Computed values

Within DFT (LDA), wz-GaN with a cation-site Gd concentration of 33.3% ((0001) film, biaxial strain ε = +2%, one quasi-random cation arrangement in a Ga32Gd16N48 cell) (remark: not checked against measurements) is found to have a unit-cell edge length a of 3.441 Å and a cell parameter c of 5.186 Å. A C atom (bonded to H, C and N, and to Ru of the surface; one of 2 alike) of intact adsorbed pyrrole on pristine RuAl (110) facet (adsorbate coverage of 1.00 per nm²) was studied in r2SCAN+rVV10, where its carbon–hydrogen bond length equals 1.08 Å, its bond distance R(C–C) equals 1.43 Å, its carbon–nitrogen bond length equals 1.48 Å, its d(C–Ru_surf) equals 2.17 Å and its z − z(top heavy atom of the adsorbate-free surface) equals 2.1 Å. An Al atom (bonded to 3 C, and to N of the surface) of intact adsorbed AlMe3 on pristine TiN (100) facet (adsorbate coverage of 0.86 per nm²) was studied in PBEsol ΔSCF on r2SCAN+rVV10 geometries (remark: not checked against measurements), where its core-level Al 2p3/2 binding-energy shift (relative to Al bonded to 3 C in gaseous AlMe3, after adding the adsorbate-free surface's work function) equals -3.16 eV. Within transition-state theory on optB88-vdW//r2SCAN+rVV10 (no better than guessing on published processes), the initial uptake of tricarbonyl(trimethylenemethane)ruthenium after the inhibitor 1-hexyne (100 Pa; a layer with a one-molecule gap in each cell wherever it stays) on bare TiN(100) against amorphous SiO2 terminated by 4.1 OH per nm² (precursor partial pressure 10 Pa) (remark: r2SCAN+rVV10 missed its lab check on sticking probabilities; first steps on ideal surfaces, not a film's selectivity; one patch of a glass that a learned potential made; the limits are for a further step that takes 1 s or no time; the reference surface relaxed to a lower form; the slab has a lower form; this approach missed its lab check on selectivity; uptake on TiN(100) is rough) is found to have a lower limit of lg(r_TiN(100)/r_SiO2) at 150 °C of -10.9, a lower limit of lg(r_TiN(100)/r_SiO2) at 250 °C of -11.3, a lower limit of lg(r_TiN(100)/r_SiO2) at 350 °C of -11.4, an upper limit of log10 of the uptake rate on TiN(100) over that on SiO2 at 150 °C of 2.0, an upper limit of log10 of the uptake rate on TiN(100) over that on SiO2 at 250 °C of 4.0 and an upper limit of log10 of the uptake rate on TiN(100) over that on SiO2 at 350 °C of 5.7. Within transition-state theory on ωB97M-V//r2SCAN+rVV10, the reaction O-H* + RuCp2 → O-Ru(C5H5)* + CpH (first ligand exchange) on α-cristobalite SiO2(101) with 4.9 single Si-OH groups per nm² (1.63 nm² slab cell) (remark: r2SCAN+rVV10 missed its lab check on barriers; the products lie above the transition state) is found to have a log10 of the rate coefficient in s⁻¹ for crossing the barrier out of the adsorbed state at 100 °C of -15.1, a log10 of the rate coefficient in s⁻¹ for crossing the barrier out of the adsorbed state at 200 °C of -9.2, a log10 of the rate coefficient in s⁻¹ for crossing the barrier out of the adsorbed state at 300 °C of -5.4 and a log10 of the rate coefficient in s⁻¹ for crossing the barrier out of the adsorbed state at 400 °C of -2.8. Within transition-state theory on r2SCAN+rVV10, the reaction HfCl4 → HfCl3* + Cl* at a full inhibitor layer of (dimethylamino)dimethyl(octyl)silane (bound by SiMe2(nOct)(NMe2) → SiC11H26N* + CH3*; 1.3 per nm²), less one molecule per cell, on clean W(110) (supercell area 1.48 nm², p_gas = 10 Pa) (remark: not checked against measurements; the product can fall back, so it assumes a further step that takes 1 s; with estimated vibrations) is found to have a log10 of the net rate per site in s⁻¹ at 150 °C, ignoring competing reactions of 3.0, a log10 of the net rate per site in s⁻¹ at 250 °C, ignoring competing reactions of 2.6 and a log10 of the net rate per site in s⁻¹ at 350 °C, ignoring competing reactions of 2.2. Within rev-vdW-DF2, a 4-atom Mo cluster on bare Si0.5Ge0.5(100), with buckled dimers (p(2×2)) (unreacted with the surface) (remark: the same calculation in r2SCAN+rVV10 missed its lab check; may include a change of the surface itself; an atom lies within the surface; a much lower form may have been missed; rests on an intact structure that is metastable against reacting with the surface; the heaped form may be barely stable, or a saddle; the flat form isn't level) is found to have an energy of the heaped or upright form less the flat-lying form of 0.69 eV. the gas-phase reaction Ti(vinyl)4 → TiH(vinyl)3 + C2H2 was studied in ωB97M(2)//PBE0-D3(BJ) (remark: not checked against measurements), where its heat of reaction at 298 K (ΔH, negative if exothermic) equals 147.4 kJ/mol.